Calculated properties

Formula	Case	Theory	Remark	Result
I atom transfer from adsorbed SiCl2I to the Si-terminated TaSi2(10-12) surface, leaving SiCl2*	-	rev-vdW-DF2	not checked against measurements; the surface itself rearranges	reaction energy (each species adsorbed separately) -0.36 eV
gas-phase reaction ZrCpCl3 → ZrCpCl2 + Cl	-	ωB97M(2)//PBE0-D3(BJ)	not checked against measurements	reaction enthalpy at 298 K 459.0 kJ/mol
NH3 adsorbate on Al-terminated γ-TiAl (110)	-	detailed balance with unit sticking on rev-vdW-DF2	this method missed its lab check on binding energies	log10 of the desorption rate constant in s⁻¹ (200 °C) 6.7; log10 of the desorption rate constant in s⁻¹ (300 °C) 8.1; log10 of the desorption rate constant in s⁻¹ (400 °C) 9.0
a-SiO2 with a surface OH coverage of 4.1 per nm²	reaction [C6H4N3]* + RuO4 → [C6H4N3]O2RuO2* at a full inhibitor layer of benzotriazole (bound by benzotriazole + OH* → C6H4N3* + H2O; 2.1 per nm²), less one molecule per cell,, surface cell area 1.45 nm², p = 10 Pa	transition-state theory on r2SCAN+rVV10	not checked against measurements; a higher saddle may lie on the way; an unconfirmed saddle; one patch of a glass that a learned potential made; the product can fall back, so it assumes a further step that takes 1 s; the reference layer relaxed to a lower form; the slab has a lower form; with estimated vibrations	log10 of the net rate per site in s⁻¹, ignoring competing reactions (150 °C) -3.7; log10 of the net rate per site in s⁻¹, ignoring competing reactions (250 °C) -4.6; log10 of the net rate per site in s⁻¹, ignoring competing reactions (350 °C) -5.7
dissociation of an isolated GeHCl molecule into GeH and Cl⁻ upon capture of a free electron	-	ωB97M-V//ωB97X-D3(BJ)	not checked against measurements	thermochemical threshold energy at 0 K 0.45 eV
F⁻-mediated splitting of Ge(OGeH3)(OH)2-OGeH3 (GeO2 model cluster) at its Ge–O bond under aqueous conditions	associative attack at 1 molar etchant, with 3 more water molecules included explicitly	r2SCAN-D4/SMD//B3LYP-D4	this method missed its lab check; the change with temperature is unreliable	log10 of the Eyring rate per bond in s⁻¹ (80 °C, 1 mol/L of etchant) 3.3
gas-phase dissociation ZnMe2(NHMe2)⁺ → ZnMe(NHMe2) + CH3⁺	-	ωB97M-V//ωB97X-D3(BJ)	not checked against measurements	dissociation energy at 0 K 5.35 eV
W(110) (clean) vs. a-SiO2 (4.1 OH nm⁻²)	initial uptake of tris(dimethylamino)silane after the inhibitor (dimethylamino)trimethylsilane (100 Pa; a layer with a one-molecule gap in each cell wherever it stays), at 10 Pa precursor	transition-state theory on rev-vdW-DF2//r2SCAN+rVV10 (no better than guessing on published processes)	this method missed its lab check on sticking probabilities; first steps on ideal surfaces, not a film's selectivity; one patch of a glass that a learned potential made; the slab has a lower form; this approach missed its lab check on selectivity; uptake on SiO2 is rough; uptake on W(110) is rough	log10 of the uptake rate on W(110) over that on SiO2 (150 °C) 12.1; log10 of the uptake rate on W(110) over that on SiO2 (250 °C) 11.2
amorphous InGaZnO4 surface at a coverage of 6.9 OH per nm²	surface O atom (bonded to H and Ga, and to Hf of the adsorbate; 1.0 Å below the adsorbate-free surface's top heavy atom) beside the adsorbed product of the step O-H* + Hf(NMe2)4 → O-Hf(NMe2)3* + HNMe2, adsorbate coverage of 0.86 per nm²	r2SCAN ΔSCF on r2SCAN+rVV10 geometries	its lab check passed, but had no case like this; one small patch, and a learned potential made the glass; the surface is metastable, as it has a lower form; the product may have lower forms	core-level O 1s binding energy (from the vacuum level of the adsorbate-free surface, calibrated to one measured line) 536.18 eV; core-level O 1s binding-energy shift (relative to the substrate's own line) 1.63 eV; initial-state part of the O 1s shift (relative to the substrate's own line) 0.52 eV; final-state (screening) part of the O 1s shift (relative to the substrate's own line) 1.11 eV
gas-phase dissociation RuCpH → RuH + Cp	-	ωB97M-V//ωB97X-D3(BJ)	not checked against measurements	bond dissociation energy at 0 K 3.75 eV
gaseous GaMe2	name: dimethylgallium	ωB97M-V//ωB97X-D3(BJ)	-	Ga 4p share of the extra electron's orbital in the relaxed anion 35 %; Ga 4s share of the extra electron's orbital in the relaxed anion 30 %; C 2p share of the extra electron's orbital in the relaxed anion 16 %; H 1s share of the extra electron's orbital in the relaxed anion 6 %; C 2s share of the extra electron's orbital in the relaxed anion 4 %; share of the extra electron's orbital in the relaxed anion that lies outside the free atoms' occupied shells 8 %
amorphous phase of In-Ga-Zn-O with 1:1:4 cation stoichiometry	In atom (bonded to 5 O at 1.97 to 2.26 Å), quenched, defect-free, sample ID 1	LAK on r2SCAN geometries	such values missed their lab check, which had only other elements; a learned potential made the glass	quadrupole coupling C_Q of ¹¹⁵In -259 MHz